Computed values

Q: What does hybrid DFT (HSE06) give for K4CdZnSn2 (C2/m) (C2/m order with 100% unlike pairs)?
A: The calculated electronic band gap is 0.5 eV.